Formula & Symmetry & Method & Result \\
\hline
monoclinic Ti$_{3}$HfO$_{8}$ & No. 8 & GFN1-xTB (tight binding) & volume per atom 11 Å³ per atom \\
trigonal InBN$_{2}$ & No. 156 & GGA-PBEsol & E$_{form}$ 0.1 eV per atom \\